Computed values

ZnCsSb (P63/mmc, no. 194), temperature: 600, bands: hse06, carriers: holes, doping: 19
functional: derived from strained cells' stresses (r2SCAN+rVV10)
speed of longitudinal sound: 3.3 km/s